Calculated properties

Formula	Space group	System	Method	Remark	Result
reaction in water from reactants SiF(NH₂)₂(NHSiH₃) and H₃PO₄ to products SiH₃(NH₂) and SiF(NH₂)₂(OP(O)(OH)₂)	-	undissociated molecules at 1 mol/L in pure water, no explicit solvent	r2SCAN-D4/SMD//B3LYP-D4	checked against only a few measurements	G(products) − G(reactants) at 25 °C -47.0 kJ mol⁻¹
clean W(110)	-	reaction AlMe2(OiPr) → AlMe(OiPr)* + Me* (AlMe2(OiPr) = isopropoxodimethylaluminium) at a full inhibitor layer of butanethiol (bound by BuSH → C4H9* + S* + ½ H2; 2.7 per nm²), 1.48 nm² cell, gas at 10 Pa	transition-state theory on optB88-vdW//r2SCAN+rVV10	not checked against measurements; from a constrained structure, not a true saddle; the inhibitors move aside, over an unknown barrier; the product can fall back, so it assumes a further step that takes 1 s; the top may be a constrained point on the way into the layer; with estimated vibrations	common logarithm of the net per-site reaction rate in s⁻¹ at 150 °C, competition from other reactions ignored -4.8; common logarithm of the net per-site reaction rate in s⁻¹ at 250 °C, competition from other reactions ignored -6.9; common logarithm of the net per-site reaction rate in s⁻¹ at 350 °C, competition from other reactions ignored -8.3
Si(100)-(2×1), with one Cl on each dimer atom	-	etch step (*Ge)2SiCl2 + Cl(g) → (*Ge)SiCl3 + *Ge• (Cl• breaking the Si-Ge back bond, from the Si side; once the site has reacted with 1 Cl2; Ge in place of two of the site's Si neighbours), 1.18 nm² cell	transition-state theory on HSE06-D3(BJ)//r2SCAN+rVV10 with a ωB97M-V cluster correction	r2SCAN+rVV10 missed its lab check on barriers; includes the strain of a crowded layer; semilocal DFT tends to lower or remove radicals' barriers; the path was followed in a higher electronic state; the saddle may be that of another motion	log10 of the first-order rate constant in s⁻¹ for reaction of the adsorbed reactant at 25 °C 11.3; log10 of the first-order rate constant in s⁻¹ for reaction of the adsorbed reactant at 250 °C 11.7; log10 of the first-order rate constant in s⁻¹ for reaction of the adsorbed reactant at 600 °C 11.9
clean Ir(111)	-	etch step NF3(g) → F (on 1 Ir) + NF2 (on 1 Ir) (NF3 breaking its N-F bond), 1.02 nm² cell	r2SCAN+rVV10	not checked against measurements	intrinsic activation energy (relative to the adsorbed reactant) 0.10 eV; transition state energy with respect to the separated reactants -0.38 eV; energy barrier for the back reaction 1.75 eV; effective activation energy E_a,eff (largest uphill climb from any state to a later one) 0.10 eV
monoclinic HfO₂	P2₁/c, #14	substitutional Ca impurity at the Hf site adjacent to interstitial H (Ca_Hf–Hᵢ), charge -1, C1 symmetry, local vibrational mode: the highest of 3, mainly a stretch of O-H	HSE06 at r2SCAN's lattice	rough, as the stretch pulls hard on its neighbours	mode frequency (harmonic) 3296 cm-1
gas-phase ion-pair formation e⁻ + SiH3(OiPr) → SiH3⁻ + OiPr⁺ (rearranged) + e⁻	-	-	r2SCAN-D4//ωB97X-D3(BJ)	not checked against measurements	thermochemical threshold at 0 K 8.82 eV
Mo	Im3̄m, #229	substitutional P (PMo)	DFT (PBEsol)	this method missed its lab check	relaxation volume -4.5 Å3; rate of change of formation energy with (110) in-plane biaxial tensile strain 85 meV/%; strain coefficient of the formation energy for uniaxial stress along [100], tension positive 38 meV/%
bixbyite In₂O₃	Ia3̄, #206	substitutional N impurity at the O site adjacent to interstitial H (N_O–Hᵢ), charge +1, spin 1/2, about C1 symmetry, nucleus: O with 4 In at 2.12 to 2.23 Å, 2.89 Å from the atom with the most spin	r2SCAN on HSE06 geometries	this charge is never the stable one	Voronoi spin population of the atom 0.043 electrons
4H-SiC	P6₃mc, #186	substitutional P impurity at the Si site adjacent to interstitial N (P_Si–Nᵢ), 4H polytype, charge +1, spin 1/2, on the quasi-cubic site of Si, about C1 symmetry, nucleus: C with 1 P at 1.79 Å and 3 Si at 1.88 to 1.95 Å, 2.7 Å from the atom with the most spin	PBEsol on HSE06 geometries	-	A_iso(¹³C) 18.8 MHz; axial component b of the carbon-13 hyperfine tensor (A∥ = a + 2b) 3.46 MHz; Voronoi spin population of the atom 0.033 electrons
gas-phase reaction HfCl4 + SiF(OH)(OSiH3)2 → Hf(OSiF(OSiH3)2)Cl3 + HCl	-	second reactant: a molecular model of a silanol beside a fluoride; surface modeled: silica	ωB97M-V//ωB97X-D3(BJ)	not checked against measurements; the saddle lies below the separated products; another of the model's groups binds in the highest saddle, which may lie too low	298 K activation enthalpy for the singlet channel measured from the separated-reactant asymptote -17.1 kJ mol⁻¹
orthorhombic Hf₀.₅Zr₀.₅O₂ (Pbcn, nonpolar) doped with 12.5 cation% Nb and 6.25 anion% N	-	stress-free, one quasi-random Hf14Zr14Nb4O60N4 cell	r2SCAN+rVV10	-	average volume per cation 36.40 Å3
a-InGaZnO₄	-	O atom (bonded to 2 In and 1 Ga; 2.82 Å from the defect) at an O vacancy holding one H (charge +1; as H on metal; the missing O was bonded to 2 In, 1 Ga and 1 Zn; nearest metals Ga at 1.7 Å, In at 2.4 Å, Zn at 2.6 Å, In at 2.8 Å and Zn at 3.2 Å)	HSE06 on r2SCAN geometries	such values missed their lab check; a learned potential made the glass	nuclear quadrupole coupling constant C_Q of ¹⁷O 6.12 MHz
amorphous multicomponent oxide with In, Ga and Zn cations in a mole ratio of 1:3:2	-	Ga atom (with a share of the trapped electrons; neighbours O at 1.88, 1.90 and 2.03 Å; nearest metal Zn at 2.47 Å; 1.57 Å from the defect) at an O vacancy holding one H (charge -1; as H on metal; the missing O was bonded to 1 Ga and 3 Zn; nearest metals Ga at 1.6 Å, Zn at 1.6 Å, Ga at 2.0 Å, Ga at 3.2 Å and Ga at 3.3 Å)	LAK ΔSCF on r2SCAN geometries	not checked against measurements; a learned potential made the glass; it may ionize in a larger cell; metals trap two of the electrons, and in HSE06 such forms are almost never as stable as charge +1; without the cell's charged background, about 0.2 eV higher per unit of positive charge	Ga 2p binding energy relative to the average for gallium in the defect-free film -0.85 eV
Ge solute occupying a host-atom site in the Σ5 (210)/[001] symmetric tilt GB of fcc Cu	-	one Ge atom per 0.14 nm² of boundary, pulled along its normal at 0 K with the lateral lattice held, 30-site bicrystal 3.6 Å across at its narrowest with boundaries 12 Å apart, strain counted from the clean bicrystal's length, tension positive	DFT (PBEsol)	not fully relaxed	normal component of stress at 18% extension 11.1 GPa
YAl₃N₄	Cm, #8	substitutional Si impurity at the Al site (SiAl), an ordered alloy, on the 2a site with 4 N neighbours at a mean 1.96 Å, in the growth that favours it most, with chemical potentials relative to the elements of -0.15 eV for Si and -1.02 eV for Al	r2SCAN with HSE06 band edges	the host itself is unstable; the chemical potentials are unsure; not checked against measurements	defect formation energy at the valence band maximum (q = +1) -2.40 eV; defect formation energy at the valence band maximum (q = -1) 4.85 eV; formation energy with the Fermi level at midgap -0.54 eV
gaseous CoCl2(AsH3)	-	name: (arsine)dichlorocobalt	ωB97M-V//ωB97X-D3(BJ)	not checked against measurements; a ground state's spin is unsure	first adiabatic ionization energy 9.35 eV
NH₂* on Al/Co-terminated CoAl(110)	-	0.91 nm² cell	r2SCAN+rVV10//rev-vdW-DF2	not checked against measurements; the program warned about an electronic state; the slab's lower magnetic state isn't used	mean formation energy per adsorbate at 6.6 per nm², against NH₃(g) and H₂(g) -0.65 eV
bare β-Si₃N₄(0001)	-	reaction Hf(NEtMe)4 → Hf(NEtMe)3* + NEtMe* (dissociative adsorption), 1.50 nm² cell	RPBE//r2SCAN+rVV10	not checked against measurements; other bonds change too	energy change on going from the separated reactants to the product -1.84 eV
amorphous multicomponent oxide with In, Ga and Zn cations in a mole ratio of 2:1:2	-	Ga atom (bonded to 4 O; 2.35 Å from the defect) at interstitial H (charge +1; as a hydroxyl; nearest metals Ga at 2.3 Å, Ga at 2.3 Å, Zn at 2.7 Å, In at 2.8 Å and Zn at 3.0 Å)	LAK on r2SCAN geometries	such values missed their lab check; a learned potential made the glass; the sign means little, as η is near 1	gallium-71 quadrupolar coupling C_Q -14.8 MHz
isolated neutral N–Ne atom pair	-	lowest electronic state found, classical scattering by the repulsive part of the potential, Ne striking N at rest, by laboratory energy	scalar-relativistic r2SCAN	not checked against measurements	nuclear stopping cross-section ε_n at an incident energy of 244 eV 169 eV Å²; nuclear stopping cross-section ε_n at an incident energy of 732 eV 271 eV Å²; nuclear stopping cross-section ε_n at an incident energy of 2441 eV 381 eV Å²; nuclear stopping cross-section ε_n at an incident energy of 7322 eV 394 eV Å²
reaction LaOF⁺(g) → LaO(g) + F⁺(g)	-	-	ωB97M-V//ωB97X-D3(BJ)	not checked against measurements	dissociation energy (T = 0 K) 15.20 eV
H interstitial in amorphous In-Zn-O (In:Zn = 1:5)	-	charge +1, as a hydroxyl whose O is bonded to Zn at 1.97 Å, Zn at 2.01 Å, Zn at 2.06 Å, with the next O 1.57 Å from H	r2SCAN meta-GGA	a learned potential made the glass; this method's wavenumbers just missed their lab check	ν_O-H (harmonic) 2872 cm-1; d(O–H) 1.006 Å; Bader charge on H 0.61 e
zinc blende GaP	-	gallium–phosphorus divacancy (VGa–VP), charge -3, spin 1/2, about Cs symmetry, nucleus: Ga with 3 P at 2.42 to 2.53 Å and 1 Ga at 2.82 Å, 3.46 Å from the atom with the most spin, mean of 2 alike	HSE06 hybrid DFT	the isotropic part lacks core polarization	⁶⁹Ga A-tensor eigenvalue of least magnitude 243 MHz; ⁶⁹Ga principal hyperfine coupling constant (second largest in magnitude) 253 MHz; gallium-69 hyperfine parameter along the principal axis of strongest coupling 280 MHz
YNi₄Si	Cmmm, #65	with the a axis shorter than b	r2SCAN with spin–orbit coupling + Boltzmann transport	the same calculation in r2SCAN missed its lab check	a-axis electron mean free path at 295 K, ρλ/ρ_ph 7.72 nm; EMFP at 295 K, ∥ b (ρλ product / phonon-limited resistivity) 8.01 nm; EMFP at 295 K, ∥ c (ρλ product / phonon-limited resistivity) 6.90 nm; electron mean free path along [100], weighted by contribution to the current, at 295 K 8.64 nm; current-weighted average electronic mean free path in the b direction at 295 K 9.18 nm; electron mean free path along [001], weighted by contribution to the current, at 295 K 7.79 nm